Calculated properties

At the PBEsol level, TiCrSe2 (P-31m, no. 162) (remark: doubtful) shows an enthalpy of formation of -0.68 eV per atom.
At the LDA level, SrCd2SnSi (I4mm) shows an enthalpy of formation of -0.32 eV per atom.
At the r2SCAN level, ordered Zr1.5Hf0.5N (Amm2, no. 38) shows an enthalpy of formation of -1.38 eV per atom.
At the MS-PBEl level, magnesium metaphosphate (P-31m, no. 162) shows an enthalpy of formation of -2.18 eV per atom.